Simulation summary

## H interstitial near the interface of fully strained Al0.5Ga0.5N on GaN(0001), 2.7 Å into the GaN from interface 1, the Ga face, (0001), of GaN against Al0.5Ga0.5N, bonded to 1 N at charge +1, bonded to 3 Ga at charge -1
HSE06 hybrid DFT results
remark: one site in one model; its depth differs with its charge; this method missed its lab check; includes rebonding
1D configuration coordinate offset ΔQ, charge states +1/-1: 7.6 amu^½ Å

## RhCl(ads) on O-precovered Rh(211) with an O areal density of 15.0 × 10^14 cm⁻², 1.07 nm² cell
rev-vdW-DF2 results
remark: the surface itself rearranges; the layer rearranges into a higher form than its reference, and a lower one may exist; the search may have missed a lower arrangement of the layer
shortest bond from adsorbate Rh to surface Rh: 2.51 Å
shortest Cl–Rh bond length between adsorbate and surface: 2.49 Å
length of the Rh–Cl bond in the adsorbed state: 2.31 Å

## Co(CH3CH(CH2)NC(CH3)NCH(CH3)CH3) adsorbed on Co/Si-terminated CoSi(100) precovered with 15.4 Si per nm², 1.56 nm² cell
RPBE//rev-vdW-DF2 results
remark: the same calculation in rev-vdW-DF2 missed its lab check on clean surfaces; the surface itself rearranges; the layer rearranges into a higher form than its reference, and a lower one may exist; the layer is metastable; it binds differently on the clean surface
ΔΔE_ads vs. clean surface (positive = weaker binding): -1.33 eV

## 2H-MoSe2:V (P63/mmc, [V] = 6.7×10²⁰ cm⁻³, 4.17% of Mo sites), bulk layered crystal, periodic array of neutral dopants, at the undoped r2SCAN+rVV10 lattice, no spin-orbit coupling
TASK on r2SCAN+rVV10 geometries results
remark: not checked against measurements
VBM shift upon doping, with host-core alignment: 0.088 eV
VBM spectral weight: 95 %
percentage contribution of vanadium to the valence band maximum (VBM): 6.3 %
energy shift of the bottom of the conduction band on doping, with the cores of the host atoms lined up: 0.035 eV
remaining spectral weight at the bottom of the conduction band: 98 %
percentage contribution of vanadium to the conduction band minimum (CBM): 1.5 %

## zinc-blende GaAs in F-43m, Te on As's site next to a vacancy of As, in the lowest form on its migration path
HSE06 hybrid DFT results
remark: a rival form or path lies close; the same calculation in r2SCAN missed its lab check
relaxation volume for q = -2, E_F at the VBM: 1.0 Å3
V_rel (q = -2, E_F = CBM): -36.5 Å3

## aqueous oxidation of the Si-H bond of Si(OH)3-H by peracetic acid with HF, 3 further explicit waters, etchant at 1 mol/L, its parts already together, an alternative to the lowest path found, multistep oxidation
ωB97M-V/SMD//B3LYP-D4 results
remark: this method missed its lab check
Gibbs free energy barrier at 25 °C (largest rise from the reactants or any preceding minimum): 105.0 kJ mol⁻¹

## hydroxylated (101) face of α-cristobalite SiO2 with 4.9 OH nm⁻² present as single silanols, band of the antisymmetric C-H stretch of CH3 bonded to C (12 modes per cell) at the reacting site after the step O-H* + Hf(OiPr)4 → O-Hf(OiPr)3* + iPrOH, 1.6 nm² cell
GGA-PBEsol results
remark: such values missed their lab check in r2SCAN+rVV10; another conformer than in r2SCAN+rVV10; the product may have lower forms
mean harmonic wavenumber weighted by IR intensity: 3032 cm⁻¹

## In2O3 in the amorphous phase, O atom (bonded to 3 In; 2.92 Å from the defect) at an O vacancy with one H 3.8 Å away (charge -1; as H on metal; the missing O was bonded to 3 In; the metals nearest to the vacant site are In at 1.8 Å, In at 1.9 Å, In at 2.2 Å, In at 3.5 Å and In at 3.5 Å)
LAK on r2SCAN geometries results
remark: such values missed their lab check; a learned potential made the glass; it may ionize in a larger cell; metals trap two of the electrons, and in HSE06 such forms are almost never as stable as charge +1
¹⁷O QCC (C_Q): 4.80 MHz

## short-circuited TiN(111)/Al0.67Sc0.33N(0001)/TiN(111) capacitor with a wurtzite film and Ti-terminated electrodes, 8 cation planes thick, ordered alloy with zigzag chains of the rarer cation, rock-salt TiN strained to fit the film, abrupt single-domain model, with W in place of the metal of the electrode's first plane at its top interface, polarized away from the top interface
r2SCAN+rVV10 results
remark: not checked against measurements; the electrode is strained by up to 5.6%; an electrode reconstructed
internal electric field along the film normal (positive along the polarization): 5.6 MV/cm

## rutile O2Sn in P42/mnm, Al(Sn)–F(O) center, charge +1, spin 1/2, about Cs symmetry, nucleus: Al with 5 O at 1.85 to 2.04 Å, part of the defect, 2.04 Å from the atom with the most spin
PBEsol on HSE06 geometries results
²⁷Al quadrupolar coupling constant: 7.31 MHz
N↑ − N↓ in the atom's Voronoi cell: -0.006 electrons

## monoclinic HfO2 in P21/c, V(Hf)–V(O) center, on the O site with 3 Hf neighbours at a mean 2.08 Å, net spin 0 μB at charge 0 and 1 μB at charge -1, in a metastable form at charge 0
HISS results
remark: a lower electronic state was found; one charge is never the lowest (negative U); one vibration describes it poorly; such values missed their lab check
Huang–Rhys S of the final charge state 0 after a vertical transition at the geometry of charge state -1: 41
ħω_eff, charge state q = 0, along the 0/-1 configuration coordinate: 92 meV
Huang–Rhys S of the final charge state -1 after a vertical transition at the geometry of charge state 0: 120
ħω_eff, charge state q = -1, along the 0/-1 configuration coordinate: 34 meV

## amorphous InGaZnO4 generated with a cooling rate of 270 K/ps, hydroxyl's O at interstitial H (charge +1)
HSE06 on r2SCAN geometries results
remark: such values missed their lab check; a learned potential made the glass; some sites include a lasting rearrangement of the glass
¹⁷O NMR quadrupolar coupling magnitude abs(C_Q), averaged over the 6 sites with 1 O–In and 2 O–Zn bonds each: 5.48 MHz

## CHf in Fm-3m, vacancy-assisted osmium migration, on C's site, paired with a vacancy of C
optB86b-vdW on r2SCAN geometries results
remark: not checked against measurements; activation energies built on it missed their lab check
E_m (3D): 2.73 eV
maximum saddle-point energy of the dopant-moving jumps, with the lowest dopant–vacancy pair as zero: 0.63 eV

## SiHCl3(ads) → SiCl3(ads) + H(ads) on iPr-amd-precovered (1.3 nm⁻²) Ni/Si-terminated NiSi(111), 1.54 nm² cell, iPr-amd: N,N'-diisopropylacetamidinate
harmonic transition-state theory on RPBE//rev-vdW-DF2 results
remark: the layer rearranges into a higher form than its reference, and a lower one may exist; may be too fast, as any rise to the separated fragments isn't counted; the reactant is unbound in this method, so this means little
log10 of the forward rate constant in s⁻¹ at 200 °C: 2.1
log10 of the forward rate constant in s⁻¹ at 300 °C: 3.8
log10 of the forward rate constant in s⁻¹ at 400 °C: 5.0

## wurtzite BeO in P63mc, He migration by the interstitial mechanism, path: the lowest for long-range travel along one line, charge 0
r2SCAN meta-GGA results
remark: a rival form or path lies close; not checked against measurements
migration barrier at a hydrostatic volumetric strain of -1.5%: 1.882 eV
migration barrier at a hydrostatic volumetric strain of +1.5%: 1.790 eV
diffusion barrier at -2% equibiaxial strain in the (001) plane: 2.176 eV
diffusion barrier at +2% equibiaxial strain in the (001) plane: 1.533 eV
E_m under [100] uniaxial stress at -1% strain: 1.893 eV
E_m under [100] uniaxial stress at +1% strain: 1.771 eV

## unsupported (001) nanosheet comprising 6 cationic layers of m-Hf0.5Zr0.5O2 (P21/c), Hf and Zr in alternate planes, 2×1 cell, bare, doped with 1 Ce for Hf per 53 Å² cell, dopants in the second cation layer at the face with the lower vacuum level before doping
PBEsol on r2SCAN+rVV10 geometries results
remark: the same calculation in r2SCAN+rVV10 missed its lab check
Ce segregation energy from the middle of the slab, negative values favourable: -0.058 eV per Ce

## beta-Ga2O3, Fe(Ga)–Mg(Ga) center, charge -1, spin 5/2, on the Ga site with 6 O at a mean 2.00 Å and the Ga site with 6 O at a mean 2.00 Å, about C1 symmetry, nucleus: Ga with 4 O at 1.81 to 1.87 Å, 3.26 Å from the atom with the most spin
HSE06 hybrid DFT results
C_Q(⁶⁹Ga): -17.6 MHz
EFG asymmetry (V_xx − V_yy)/V_zz: 0.79
N↑ − N↓ in the atom's Voronoi cell: 0.009 electrons
s contribution to the site's PAW-sphere spin magnetisation: 0.003 electrons
net p-electron spin within the atom's projector augmented-wave sphere: 0.005 electrons
d-orbital spin population in the atom's PAW sphere: 0.004 electrons

## clean Ti(0001) surface, C atom (in C6H5CoO; bonded to H, 2 C and Co, and to Ti of the surface) of the adsorbed product of the step CoCp(CO)2 → Co(C5H5)(CO)* + CO*, coverage 0.84 per nm²
RPBE ΔSCF on r2SCAN+rVV10 geometries results
remark: its lab check passed, but had no case like this; the product may have lower forms
C 1s binding energy (referenced to the Fermi level, calibrated to one measured line): 284.84 eV

## In-Ga-Zn oxide (amorphous, 1:1:4 metal atomic ratio), Zn atom (bonded to 4 O; 3.78 Å from the defect) at an O vacancy holding one H (charge +1; as H on metal; the missing O was bonded to 1 In and 3 Zn; nearest metals Zn at 1.8 Å, Zn at 1.8 Å, Zn at 2.0 Å, In at 2.4 Å and Ga at 3.6 Å)
r2SCAN meta-GGA results
remark: not checked against measurements; a learned potential made the glass; without the cell's charged background, about 0.2 eV higher per unit of positive charge; with the core hole its sign may differ
Zn 1s XPS binding energy shift (initial-state approximation) referenced to the mean of all Zn sites in the defect-free film: 0.36 eV
Zn 1s BE shift (initial state only, same atom, defective minus pristine): 0.03 eV

## one sulfur atom introduced into the amorphous TiSi structure, mean over cells
r2SCAN on a learned potential's geometries results
remark: a learned potential made the glass; too high, as those sites weren't relaxed in DFT
median of the other sites' energies referenced to the most stable site: 2.46 eV

## gaseous ScCl3(NMe3), name: trichloro(trimethylamine)scandium
ωB97M-V//ωB97X-D3(BJ) results
adiabatic minus vertical energy of the cation (relaxed cation is a loose complex of fragments): -1.52 eV

## β-Si3N4(0001) with 6.0 NH2 and 6.0 NH per nm², band of the Mo-N stretch of N bonded to Mo and Si (mixed with the Si-N stretch of N bonded to Mo and Si; twist of NH2 bonded to two Si; one mode per cell) at the reacting site after the step N-H* + MoF6 → N-MoF5* + HF, 1.5 nm² cell
rev-vdW-DF2 results
remark: not checked against measurements; other bonds also changed, which the equation doesn't show; the product may have lower forms
per-cell infrared absorption intensity for light polarized normal to the surface: 210 km/mol

## amorphous In-Ga-Zn oxide (In:Ga:Zn = 1:4:1), In atom (bonded to 5 O; 3.39 Å from the defect) at an O vacancy holding two H (charge 0; as two H on metals; the missing O was bonded to 1 In, 1 Ga and 1 Zn; nearest metals Zn at 2.1 Å, Ga at 2.2 Å, In at 2.6 Å, Ga at 2.8 Å and Zn at 3.1 Å)
r2SCAN meta-GGA results
remark: not checked against measurements; a learned potential made the glass; with the core hole its sign may differ
In 1s XPS binding energy shift (initial-state approximation) referenced to the mean of all In sites in the defect-free film: 0.21 eV
In 1s BE shift (initial state only, same atom, defective minus pristine): -0.07 eV

## (40-41) Co surface in P63/mmc, unreconstructed, terrace ending in a close pair of planes, vicinal to (10-10), lowest-energy edge termination in PBEsol, whose least coordinated atom is Co with 8 neighbours
r2SCAN+rVV10 on rescaled PBEsol geometries results
remark: not checked against measurements
E_surf: 2.78 J/m^2
measured: Co (Fm-3m): mean surface energy = 2.282 J/m² (high temperature, near melting point)